Relaxed structures from a DFT study of the recoil ejection of HCl from the surface of a rearranged form of amorphous SiO2 with OH, then modified (added HCl: 0.7 per nm²)

They can include metastable forms, forms that only their symmetry keeps from distorting, and reference structures, such as a clean host or a free molecule. Many lattices were held, and may come from another functional. Learned potentials proposed many of the starting structures, and made any amorphous part.

A slab (1 Cl, 13 H, 60 O and 29 Si atoms), relaxed in r2SCAN with the first 34 atoms held:
103
Lattice="12.0481 0 0 -0.1842 12.0409 0 0 0 24.9" pbc="T T F"
H 6.495 8.504 2
H 1.397 2.37 2.221
H 5.891 4.253 2.189
H 11.44 11.547 2.235
O 0.269 11.591 2.618
O 0.771 2.226 2.933
O 8.161 3.645 3.092
H 10.633 4.226 3.212
Si 6.606 3.958 3.436
Si 6.571 8.685 3.449
Si 0.771 0.764 3.654
O 7.192 10.182 3.744
H 2.94 4.14 3.884
Si 9.444 3.98 4.027
O 5.941 2.668 4.147
O 7.549 7.546 4.092
O 5.076 8.57 4.086
O 2.237 0.405 4.21
O 6.488 5.182 4.481
O 9.145 0.083 4.704
O 11.695 0.874 4.784
O 9.067 5.368 4.81
O 3.884 10.753 4.875
O 9.703 2.679 4.951
Si 7.654 6.183 4.968
Si 7.948 10.878 5
Si 3.326 0.06 5.346
Si 10.2 1.178 5.301
Si 4.285 9.267 5.312
O 8.806 9.659 5.647
O 2.968 8.441 5.835
O 6.863 11.426 6.101
O 5.329 9.28 6.562
O 2.308 11.819 6.685
Si 2.84 4.261 5.329
O 4.426 1.182 5.63
Si 5.248 2.553 5.592
O 2.698 5.84 5.579
O 4.242 3.753 5.956
O 1.642 3.425 6.057
O 7.46 6.442 6.534
O 6.452 2.632 6.628
Si 2.973 7.022 6.619
O 10.241 1.139 6.937
Si 9.231 9.616 7.241
O 4.449 6.911 7.304
O 11.492 3.354 7.54
Si 1.059 3.205 7.562
O 10.704 10.201 7.558
O 8.818 3.279 7.655
O 1.835 6.962 7.749
O 9.175 8.075 7.72
Si 7.009 11.565 7.718
Si 5.206 8.251 7.85
Si 10.202 2.459 7.899
Si 7.39 2.552 7.897
Si 7.93 7.068 7.933
O 1.444 1.735 8.125
O 8.127 10.462 8.104
Si 2.077 0.228 8.181
O 7.72 0.988 8.169
O 1.614 4.406 8.505
O 6.644 7.893 8.476
O 5.607 11.405 8.508
O 0.836 11.166 8.731
Si 1.417 5.952 8.943
O 8.369 5.95 8.992
O 4.306 8.863 9.036
Si 11.452 10.428 9.002
O 3.402 0.311 9.119
O 6.623 3.172 9.176
O 11.93 6.334 9.299
O 10.203 2.056 9.485
H 10.555 0.212 9.747
O 11.533 8.963 9.704
Si 4.661 11.935 9.727
O 10.573 11.34 10.009
O 2.327 6.255 10.252
Si 11.436 7.483 10.352
O 5.563 1.134 10.499
Si 8.884 5.809 10.521
Si 6.519 2.432 10.623
Si 4.19 9.149 10.625
O 9.496 4.328 10.727
O 9.958 7.001 10.822
O 4.462 10.738 10.801
Si 9.548 2.714 10.853
O 8.051 2.096 11.063
O 2.704 8.753 11.135
H 7.041 6.714 11.445
O 7.594 5.919 11.523
Si 2.052 7.302 11.481
O 5.27 8.247 11.465
O 0.436 7.46 11.606
O 5.852 3.474 11.685
H 6.34 4.314 11.79
O 10.507 2.367 12.097
H 4.875 7.816 12.238
H 10.732 1.452 12.297
H 4.231 3.529 12.275
Cl 3.01 3.552 12.768
O 2.799 6.786 12.818
H 2.819 5.827 12.984
